Computed values

Crystal	System	Theory	Remark	Result
methylated amorphous SiO2 (a model of SiOCH), with 2.8 Si-CH3 and 1.4 OH per nm²	reaction O-H* + SiH(NMe2)3 → O-Si(NMe2)3* + H2 (SiH(NMe2)3 = tris(dimethylamino)silane), 1.45 nm² cell	ωB97M-V//r2SCAN+rVV10	r2SCAN+rVV10 missed its lab check on barriers; one patch of a glass that a learned potential made; the slab may have a lower form	ETS − EIS, with the adsorbed state as initial state (IS) 1.87 eV; ETS relative to the separated reactants 1.00 eV
otherwise clean Si(001)-(2×1) surface	reaction SiH2Cl* → SiH2* + Cl* (decomposition of an adsorbed fragment; the group's Cl moves to a surface Si atom that is three or more bonds from its site, and its Si atom bonds to a surface Si atom that is two bonds from its site) at the two atoms of one dimer (Si-SiH2Cl and Ge-Cl), slab model with a 2.36 nm² lateral cell	rev-vdW-DF2//r2SCAN+rVV10	r2SCAN+rVV10 missed its lab check on barriers; a lower path may exist; a state with two lone dangling bonds may have a lower, spin-polarized form	E_act 0.55 eV; ΔE‡_rev 0.89 eV
NH2/NH-terminated β-Si3N4(0001) (6.0 NH2/nm², 6.0 NH/nm²)	etch step (*N)2(*NH)Ge(NH2) + HF(g) → (*N)2(*NH)GeF + NH3(g) (HF replacing NH2; Ge in place of the reacting Si atom), simulation box with 1.50 nm² in-plane area	HSE06-D3(BJ)//r2SCAN+rVV10	r2SCAN+rVV10 missed its lab check on barriers; a higher saddle may lie on the way; the saddle covers only a later part of the step	E(TS) − E(adsorbed reactants) 1.09 eV; TS energy relative to isolated reactants 0.35 eV
H-covered Si(110)	reaction SiHCl3(g) + H* → SiHCl2* + HCl(g) (exchange with a surface group; the two bonds swap partners) at a surface Si atom, 1.25 nm² cell	ωB97M-V//r2SCAN+rVV10 with a CCSD(T) cluster correction	not checked against measurements	surface reaction barrier from the adsorbed reactant, E_act 2.81 eV; ETS relative to separated reactants 2.49 eV; reverse barrier from the adsorbed products 1.96 eV; overall energy barrier including desorption (largest rise from any state to a later one) 2.81 eV